formula; symmetry; case; theory; remark; result
polar o-HfO₂ with 6.25% of the cations replaced by Sc and 1.56% of the O sites left vacant as compensation; -; ε = -2% (biaxial), (111) film, Hf₃₀Sc₂O₆₃ SQS supercell, uniform P reversal, oxygen moving across the cation planes via a Pbcm structure; GGA-PBEsol; not checked against measurements; "switching barrier 147.7 meV per formula unit; energy of the reversed state relative to the start, with the dopants left in place 7.6 meV per formula unit; spontaneous polarization (half the charge switched along c) 66.2 μC/cm²"
fluorinated m-ZrO₂(1̄11) with 18.0 F/nm²; -; "ligand transfer F* + BCl3 → Cl* + BFCl2, which hands Cl to a top Zr atom (originally bonded to 5 F and 3 O; already with 1 Cl in place of as many F), lateral cell area of 1.33 nm²"; transition-state theory on ωB97M-V//r2SCAN+rVV10; "r2SCAN+rVV10 missed its lab check on barriers; a lower path may exist; a surface atom is also pulled from its site; the starting surface has a lower form; the surface is metastable, as it has a lower form"; "log10 of the rate of crossing the barrier in s⁻¹ (from the gas at 1 Torr, per free site, 150 °C) -6.5; log10 of the rate of crossing the barrier in s⁻¹ (from the gas at 1 Torr, per free site, 250 °C) -5.1; log10 of the rate of crossing the barrier in s⁻¹ (from the gas at 1 Torr, per free site, 350 °C) -4.1; log10 of the rate constant of crossing the barrier in s⁻¹ (from the adsorbed state, 150 °C) -0.7; log10 of the rate constant of crossing the barrier in s⁻¹ (from the adsorbed state, 250 °C) 1.5; log10 of the rate constant of crossing the barrier in s⁻¹ (from the adsorbed state, 350 °C) 3.1"
one additional C atom incorporated in an amorphous Ti₃₅Si₂₂N₄₃ matrix; -; single supercell, highest saddle of the minimax percolating path, d(Si) = 1.87 Å, d(Ti) = 1.97, 1.98 Å, ZPE-uncorrected; PBEsol on rescaled r2SCAN geometries; "not checked against measurements; a cell of the glass isn't fully settled; the settled glass's own saddles weren't calculated, which makes the barrier unsure; for H in metallic glasses such barriers are mostly above the measured ones; a learned potential made the glass"; activation energy of permeation (per atom, from diamond) 2.12 eV
bixbyite In₂O₃; Ia3̄; substitutional nitrogen impurity at the oxygen site paired with a substitutional nitrogen impurity at the oxygen site (N_O–N_O), charge +2, spin 1, about C2 symmetry, nucleus: In with 5 O at 2.13 to 2.17 Å and 1 N at 2.43 Å, 2.43 Å from the atom with the most spin, mean of 2 alike; DD-PBE0 on HSE06 geometries; -; "quadrupole coupling eQVzz/h of ¹¹⁵In 165 MHz; net spin on the atom (in its Voronoi cell) 0.031 electrons"
zinc-blende GaSb; F-43m; H on Sb's site, neutral, H relaxed off the site, like an interstitial beside a vacancy; r2SCAN + T-matrix and Boltzmann transport; "this method missed its lab check; rough, as it's largely extrapolated to long waves; rough, as an atom is too loosely held to be harmonic"; lattice thermal conductivity at 300 K (1e21 defects/cm³) 2.60 W/(m K)
amorphous In-Zn oxide (In:Zn = 2:1); -; "O atom (bonded to 3 In and 1 Zn; to 4 In without the defect; 3.25 Å from the defect) at an O vacancy (charge 0; the missing O was bonded to 3 In; nearest metals In at 1.9 Å, In at 2.0 Å, In at 2.5 Å, Zn at 3.0 Å and Zn at 3.1 Å)"; HSE06 on r2SCAN geometries; "such values missed their lab check; a learned potential made the glass"; quadrupole coupling C_Q of ¹⁷O 2.89 MHz
deposition reaction Ni(CO)₄ + 2 Al(CH₃)₂Cl → NiAl + Al(CH₃)Cl₂ + 4 CO + 3 CH₃ (solid NiAl, all other species gaseous); -; -; ωB97M(2) with measured sublimation enthalpies and rev-vdW-DF2's formation energy of the solid; the same calculation in ωB97M-V missed its lab check; reaction enthalpy at 298 K 8.17 eV
bare Cu(111) slab; -; "surface Cu atom (bonded to 9 Cu, and to Zn of the adsorbate; level with the adsorbate-free surface's top heavy atom; one of 3 alike) beside the adsorbed product of the step ZnEt* → Zn* + Et* (earlier: ZnEt2 dissociates at its bond to Et), adsorbed at an areal density of 1.14/nm²"; RPBE ΔSCF on r2SCAN+rVV10 geometries; "its lab check passed, but had no case like this; the product may have lower forms"; "core-level Cu 2p3/2 binding energy (from the Fermi level, calibrated to one measured line) 932.84 eV; core-level Cu 2p3/2 binding-energy shift (relative to the substrate's own line) 0.03 eV"
gaseous Cu(acac)(NCMe); -; name: (acetonitrile)(acetylacetonato)copper; G0W0@ωB97X-D3(BJ)//ωB97X-D3(BJ); not checked against measurements; "binding energy of occupied level 7 (counted from the highest, with levels of like energy grouped) 11.5 eV; binding energy of occupied level 8 (counted from the highest, with levels of like energy grouped) 12.2 eV; binding energy of occupied level 9 (counted from the highest, with levels of like energy grouped) 12.9 eV; binding energy of occupied level 10 (counted from the highest, with levels of like energy grouped) 13.0 eV; binding energy of occupied level 11 (counted from the highest, with levels of like energy grouped) 13.6 eV; binding energy of occupied level 12 (counted from the highest, with levels of like energy grouped) 13.6 eV"
substitutional Zn on the Hf site in amorphous Hf₄₁Si₁₁N₄₈; -; arithmetic mean over sites; r²SCAN; "not checked against measurements; a learned potential made the glass; only 2 sites gave a value; sites were chosen for an easy hop of the host's atom"; barrier to hop into a neighbouring Hf vacancy 0.23 eV
a-InZnO (In:Zn = 1:2); -; "O atom (bonded to 2 In and 2 Zn; 2.98 Å from the defect) at interstitial H (charge -1; as H on metal; nearest metals In at 1.9 Å, Zn at 2.0 Å, In at 2.2 Å, In at 3.2 Å and In at 3.2 Å)"; LAK on r2SCAN geometries; "such values missed their lab check; a learned potential made the glass; usually not the lowest form at this charge"; quadrupole coupling C_Q of ¹⁷O 1.94 MHz
TiSi; Pnma; randomly placed interstitial O atoms, 12.0 per 100 lattice sites; GGA-PBEsol; a cell changed shape, which a film might not allow; "density 4.22 g/cm³; volume change from the perfect crystal with as many sites (uncertain by 0.5 points or more) 8.1 %"